Calculated properties

[LDA+SOC] ordered Ta0.75Nb0.25C in P4/mmm: D(E) averaged from about 0.2 eV below to about 0.2 eV above E_F = 0.312 states/eV per atom
[RPBE+SOC] WC-type VN in P-6m2 (remark: doubtful): D(E) averaged from about 0.2 eV below to about 0.2 eV above E_F = 0.158 states/eV per atom
[PBE] AgRuWTi in P4mm: D(E) averaged from about 0.2 eV below to about 0.2 eV above E_F = 0.561 states/eV per atom, mean Fermi speed = 3.426 10⁵ m/s
[r²SCAN] Cu2Ru in I4/mmm: D(E) averaged from about 0.2 eV below to about 0.2 eV above E_F = 0.762 states/eV per atom, mean Fermi speed = 4.403 10⁵ m/s, orientationally averaged unscreened plasma frequency = 6.555 eV, Drude plasma frequency for light polarized in the basal plane = 7.524 eV, ω_p ∥ c = 3.961 eV, direction-averaged resistivity scaling figure of merit (ρ_0λ) = 6.460 10⁻¹⁶ Ω m²
[AM05] Heusler ScPd2In in Fm-3m: D(E) averaged from about 0.2 eV below to about 0.2 eV above E_F = 0.497 states/eV per atom, mean Fermi speed = 6.424 10⁵ m/s
[LDA] W2TiN3 in P-6m2: D(E) averaged from about 0.2 eV below to about 0.2 eV above E_F = 0.354 states/eV per atom
[PBEsol] In2BP2As in I-4m2 (remark: doubtful): D(E) averaged from about 0.2 eV below to about 0.2 eV above E_F = 0.075 states/eV per atom
[LDA] face-centered cubic Pt, external pressure of 1.5 GPa: D(E) averaged from about 0.2 eV below to about 0.2 eV above E_F = 1.784 states/eV per atom, mean Fermi speed = 4.380 10⁵ m/s, orientationally averaged unscreened plasma frequency = 8.943 eV, direction-averaged resistivity scaling figure of merit (ρ_0λ) = 3.425 10⁻¹⁶ Ω m²; vs experiment: Pt (fcc, Fm-3m) at ambient pressure: plasma energy = 5.15 eV (optical)
[r²SCAN] ordered Ta0.5Nb0.5B in P-6m2, using the TaNbC2 cell parameters: D(E) averaged from about 0.2 eV below to about 0.2 eV above E_F = 0.134 states/eV per atom, orientationally averaged unscreened plasma frequency = 2.868 eV, Drude plasma frequency for light polarized in the basal plane = 2.332 eV, ω_p ∥ c = 3.714 eV, direction-averaged resistivity scaling figure of merit (ρ_0λ) = 37.73 10⁻¹⁶ Ω m², ab-plane ρ × λ = 53.02 10⁻¹⁶ Ω m²
[r²SCAN] In2NAs in P-4m2: D(E) averaged from about 0.2 eV below to about 0.2 eV above E_F = 0.098 states/eV per atom
[vdW-DF-C09] HfTi2CN2 in I4/mmm: D(E) averaged from about 0.2 eV below to about 0.2 eV above E_F = 0.364 states/eV per atom
[vdW-DF2] C15 Al2Sc in Fd-3m: D(E) averaged from about 0.2 eV below to about 0.2 eV above E_F = 0.613 states/eV per atom